DFT results

GGA-PBEsol predicts that K2ZrF6 (potassium fluorozirconate) [P-62m] has a crystallographic density D_x of 3.808 g/cm^3, an average nearest-neighbor distance of 2.239 Å, a unit-cell edge length a of 6.417 Å, a unit-cell parameter c of 3.466 Å and an avg. NN distance at the Zr site (9 neighbors) of 2.178 Å. In the lab, K2ZrF6 (monoclinic, C2/c) shows a density of 3.48 g/cm³ (293 K).
r²SCAN gives PtRuW2 [P4/mmm] (remark: doubtful) an electronic density of states near the Fermi level (within about 0.2 eV) of 0.443 states/eV per atom.
TASK gives CSe2 (carbon diselenide) [P4_2/mnm] a calculated bandgap energy of 3.30 eV.
PET-OMat-S (machine-learned potential) predicts that V2WCr2 [R-3m] has a heat of formation of -0.03 eV atom⁻¹.
GGA-PBEsol predicts that Nb2Ru5Ir [Pmmm] has an electronic density of states near the Fermi level (within about 0.2 eV) of 1.032 states/eV per atom.
MVS predicts that C4H5N3O2 [P1] has a calculated bandgap energy of 2.68 eV.
r²SCAN gives Al3Ag2Y2 [C2/m] a heat of formation of -0.44 eV atom⁻¹.
rev-vdW-DF2 gives TeCl [P-1] (remark: doubtful: it relaxed to a cell whose proportions differ from the given one's by over 8%) a directionally averaged hole effective mass (harmonic mean) of 1.622 m_e.
r²SCAN+SOC predicts that Hg2PbZn3S6 [P1] (remark: doubtful: it includes the strain energy of another functional's geometry) has a heat of formation of -0.61 eV atom⁻¹.
HSE predicts that MnTaSe5 [P2_1/m] (no spin) (remark: doubtful: it includes the strain energy of another functional's geometry) has a total energy relative to the ferromagnetically initialized calculation of 2453 meV per Mn atom.
r²SCAN gives Pd5GeP [P4/mmm] (on the lattice of Pd5SnP) a bulk elastic modulus of 135 GPa.
PET-OMat-S (machine-learned potential) gives Y2C3N6 [R-3c] (+2.4% biaxial strain in the (0001) plane) a total energy per atom referenced to zero strain of 5.282 meV/atom and a mean in-plane stress σ_∥ (positive = tensile) of 2.112 GPa.
WC gives NbTaV2O8 [Pnc2] (at 12 GPa) an electronic density of states near the Fermi level (within about 0.4 eV) of 0.324 states/eV per atom, a spin polarization P close to the Fermi level of 62.02 % and a largest local magnetic moment (spin contribution) of 1.573 μB.
r²SCAN predicts that ζ-Mn2N [Pbcn] has a cell volume per atom of 10.0 Å³/atom.
r²SCAN gives Fe2PtNiN [P4/mmm] a heat of formation of -0.22 eV atom⁻¹.
r²SCAN gives AuMo4GeC2 [P-6m2] a bulk elastic modulus of 226 GPa.